Computed values

O dangling bond with two Hf back bonds close to the interface of amorphous HfO$_{2}$ on monolayer MoS$_{2}$, 1.2 Å into the amorphous HfO2 from interface 1, total charge 0, reaction: O-H → bare O + H on a nearby anion by r2SCAN+rVV10 + transition-state theory with a kT/h prefactor (remark: one path at one site in one model; not checked against measurements) => order of magnitude, log10(k/s⁻¹), of the forward rate with zero-point vibrational energy correction at 125 °C 2.6, order of magnitude, log10(k/s⁻¹), of the forward rate with zero-point vibrational energy correction at 400 °C 7.0
bare cubic TaN(100), distorted, O atom (bonded to C and Al, and to Ta of the surface) of intact adsorbed AlMe2(OiPr), coverage 0.65 per nm² by PBEsol ΔSCF on r2SCAN+rVV10 geometries (remark: not checked against measurements; the thin slab distorts; the surface is metastable, as it has a lower form; the slab is probably too thin, so it may be 0.4 eV off) => core-level O 1s binding-energy shift (relative to O bonded to C and Al in gaseous AlMe2(OiPr), after adding the adsorbate-free surface's work function) -0.69 eV
(110) ZnF$_{2}$ surface, reaction Zn* + 2 F* + Hdmae(g) → Zn vacancy + ZnF(dmae)(g) + HF(g) (dmae = 2-dimethylaminoethoxide) at a top Zn atom (originally bonded to 5 F), lateral cell area of 1.65 nm² by HSE06-D3(BJ)//r2SCAN+rVV10 (remark: r2SCAN+rVV10 missed its lab check on which materials etch) => ΔE$_{rxn}$ per atom removed (overall reaction) 3.29 eV
HfO2 (Pca21), Si on Hf's site next to a vacancy of O, charge +1, spin 1/2, on the O site with 4 Hf at a mean 2.18 Å, about C1 symmetry, nucleus: Hf with 7 O at 2.06 to 2.24 Å, 3.77 Å from the atom with the most spin by r2SCAN on HSE06 geometries (remark: the electron may be partly the host's own) => Voronoi spin population of the atom 0.005 electrons